reduced-density amorphous InGaZnO₄ (ρ = 4.75 g cm⁻³), O atom (bonded to 2 In and 1 Zn; 2.53 Å from the defect) at interstitial H (charge -1; as H on metal; nearest metals In at 1.9 Å, In at 2.1 Å, In at 2.8 Å, In at 2.8 Å and Zn at 2.9 Å) | LAK on r²SCAN geometries (remark: such values missed their lab check; a learned potential made the glass; the structure isn't a minimum in HSE06; usually not the lowest form at this charge) | oxygen-17 quadrupolar coupling C_Q: 4.65 MHz